When [Ti(CH<sub>3</sub>O<sub>3</sub>S)(OH)<sub>3</sub>(H<sub>2</sub>O)<sub>2</sub>](aq) (distorted octahedral, singlet, ligand bound by 1 sulfuryl O; ligand, in any protonation state: methanesulfonate) is calculated with ωB97M-V/SMD//B3LYP-D4 with no outer waters, the Wiberg bond order from Ti to the ligand's sulfuryl O is 0.37, the Ti–OH Wiberg bond index (min) is 0.96, the greatest Wiberg bond index from Ti to a hydroxido ligand is 1.03, the smallest Ti–O(water) Wiberg bond index (WBI) is 0.25 and the WBI_max(Ti–OH₂) is 0.27.